Computed values

Q: What does MS-B86bl give for monoclinic C₂H₄Sb₄ in Cc (remark: doubtful: it includes the strain energy of another functional's geometry)?
A: The ΔEf is 0.21 eV per atom.

Task: estimate the DFT (LDA) result for hexagonal ZnLaSb in P6₃/mmc (remark: doubtful: it includes the strain energy of another functional's geometry).
Answer: ΔEf -0.72 eV per atom

Task: estimate the DFT-PBEsol result for monoclinic Be₂MgS₃ in Cc.
Answer: ΔEf -1.17 eV per atom

Task: estimate the DFT-HSE06 result for Sr4Si3O10 in I4/mmm.
Answer: ΔEf -2.88 eV per atom

Q: What does rVV10 give for Hf2S2SeTe in Cm (Cm order with 30% unlike pairs)?
A: The ΔEf is -1.16 eV per atom.

Task: estimate the PET-OMat-S (machine-learned potential) result for orthorhombic Rh₅CrV₂ in Imm2.
Answer: ΔEf -0.30 eV per atom

Task: estimate the r²SCAN+rVV10 result for rhombohedral Sc₂SnSe₄ in R3̄m.
Answer: ΔEf -1.45 eV per atom

Q: What does RPA@PBEsol give for hexagonal HfSe in P6₃/mmc (remark: doubtful: it includes the strain energy of another functional's geometry)?
A: The ΔEf is -1.16 eV per atom.